With r2SCAN+rVV10, we obtain for a C atom (in C6H13S; bonded to 3 H and C) of reacted HexSH (split into C6H13S (on Mo) and H (on Mo)) on Mo(110), with half a layer of O in threefold hollows (2×1) (coverage 0.89 per nm²) (remark: other products may be lower) a d_C-H of 1.09 Å, a bond distance R(C–C) of 1.52 Å and a height above the topmost non-hydrogen atom of the adsorbate-free surface of 2.9 Å.

With r2SCAN+rVV10, we obtain for a C atom (in C5H9N2, which has no bond to the surface; bonded to 3 H and N; one of 2 alike) of reacted 1,3-dimethylimidazol-2-ylidene (turned into C5H9N2 (with H from the slab, with no bond to the surface)) on α-cristobalite SiO2(101) with 4.9 single silanols per nm² (coverage 0.61 per nm²) (remark: other products may be lower) a d_C-H of 1.09 Å, a d_C-N of 1.46 Å and a height above the topmost non-hydrogen atom of the adsorbate-free surface of 1.3 Å.

Calculations on a C atom (in CHO2; bonded to H and 2 O) of reacted HCOOH (split into CHO2 (on Hf) and H (on O)) on hydroxylated m-HfO₂(-111) surface with terminal OH, bridging OH and H₂O coverages of 2.3, 2.3 and 2.3 nm⁻² (adsorbate coverage of 0.76 per nm²) with r2SCAN+rVV10 (remark: other products may be lower) yield a d_C-H of 1.10 Å, a shortest C–O bond length of 1.25 Å, a d_max(C–O) of 1.26 Å and a height above the topmost non-hydrogen atom of the adsorbate-free surface of 1.2 Å.

Calculations on a C atom (in C3H9Si; bonded to 3 H and Si; one of 3 alike) of reacted SiHMe3 (split into C3H9Si (on N) and H (on Si)) on amorphous Si3N4 with 4.3 NH2 and 4.3 NH per nm² (coverage 0.86 per nm²) with r2SCAN+rVV10 (remark: one small patch, and a learned potential made the glass; the surface is metastable, as it has a lower form; other products may be lower) yield a d_C-H of 1.09 Å, a d_C-Si of 1.87 Å and a height above the topmost non-hydrogen atom of the adsorbate-free surface of 2.4 Å.

With r2SCAN+rVV10, we obtain for a C atom (in C6H14NSi; bonded to H, N and 2 C; one of 2 alike) of reacted SiH3(NiPr2) (split into C6H14NSi (on O and Ru) and 3 × H (on Ru)) on Ru(0001), with a quarter layer of O in hcp hollows (2×2) (coverage 0.99 per nm²) (remark: other products may be lower) a d_C-H of 1.09 Å, a d_C-N of 1.48 Å, a bond distance R(C–C) of 1.53 Å and a height above the topmost non-hydrogen atom of the adsorbate-free surface of 3.5 Å.

With r2SCAN+rVV10, we obtain for a C atom (in CH4O2S, which has no bond to the surface; bonded to 3 H and S) of reacted MeSO3H (split into CH4O2S (with no bond to the surface) and O (on Si)) on Si(100)-(2×1):H,OH with one of each on every dimer and all OH along the same edge of the row (adsorbate coverage of 0.85 per nm²) (remark: other products may be lower) a d_C-H of 1.09 Å, a d_C-S of 1.79 Å and a height above the topmost non-hydrogen atom of the adsorbate-free surface of 2.6 Å.

With r2SCAN+rVV10, we obtain for a C atom (bonded to 3 H and Si; one of 3 alike) of intact adsorbed SiMe3Cl on F/a-Al₂O₃ at 7.2 F atoms nm⁻² (adsorbate coverage of 0.90 per nm²) (remark: one small patch, and a learned potential made the glass; the surface is metastable, as it has a lower form) a d_C-H of 1.09 Å, a d_C-Si of 1.84 Å and a height above the topmost non-hydrogen atom of the adsorbate-free surface of 0.9 Å.